Computed values

At the r2SCAN+rVV10 and r2SCAN level, K3OCl [Pnma, orthorhombic] shows a wavenumber ν̃ of the most intense IR line of 250 cm^-1, an IR intensity of the most intense mode of 271 km/mol, a total infrared absorption intensity of 1208 km/mol and a maximum polar-mode LO frequency ωLO of 350 cm^-1.
At the r2SCAN and HSE06 level, barium magnesium ruthenium oxide (Ba3MgRu2O9) [P63/mmc, hexagonal] shows a wavenumber ν̃ of the most intense IR line of 653 cm^-1, an IR intensity of the most intense mode of 2859 km/mol, a total infrared absorption intensity of 12189 km/mol and a maximum polar-mode LO frequency ωLO of 734 cm^-1.
At the PBEsol+U level, BaRu2O6 [P-31m] shows a wavenumber ν̃ of the most intense IR line of 481 cm^-1, an IR intensity of the most intense mode of 8854 km/mol, a total infrared absorption intensity of 11363 km/mol and a maximum polar-mode LO frequency ωLO of 648 cm^-1.
At the r2SCAN meta-GGA level, Fe2SeS3 [Pm, monoclinic] shows a wavenumber ν̃ of the most intense IR line of 394 cm^-1, an IR intensity of the most intense mode of 596 km/mol, a total infrared absorption intensity of 2615 km/mol and a maximum polar-mode LO frequency ωLO of 448 cm^-1.
At the r2SCAN meta-GGA level, ZrPN3 [C2/c, monoclinic] shows a wavenumber ν̃ of the most intense IR line of 949 cm^-1, an IR intensity of the most intense mode of 2227 km/mol, a total infrared absorption intensity of 9276 km/mol and a maximum polar-mode LO frequency ωLO of 1150 cm^-1.
According to r2SCAN meta-GGA, wurtzite-stannite SnZnCu2S4 has a wavenumber ν̃ of the most intense IR line of 244 cm^-1, an IR intensity of the most intense mode of 284 km/mol, a total infrared absorption intensity of 1617 km/mol and a maximum polar-mode LO frequency ωLO of 362 cm^-1.
According to r2SCAN+U and HSE06, columbite-type V2NiO6 [Pbcn, orthorhombic] has a wavenumber ν̃ of the most intense IR line of 718 cm^-1, an IR intensity of the most intense mode of 1966 km/mol, a total infrared absorption intensity of 13239 km/mol and a maximum polar-mode LO frequency ωLO of 918 cm^-1.
At the r2SCAN+rVV10 and r2SCAN level, Cd2SeS [I-42d, tetragonal] shows a wavenumber ν̃ of the most intense IR line of 257 cm^-1, an IR intensity of the most intense mode of 285 km/mol, a total infrared absorption intensity of 916 km/mol and a maximum polar-mode LO frequency ωLO of 290 cm^-1.